Simulation summary

Compound	Symmetry	Functional	Result
TaPdGe	P63mc	LDA	electronic DOS in a window of about ±0.2 eV centered on the Fermi energy 0.696 states/eV per atom
HfPtPdCu	I-4m2	BEEF-vdW	lowest zone-center optical phonon frequency (negative if imaginary) 114.6 cm⁻¹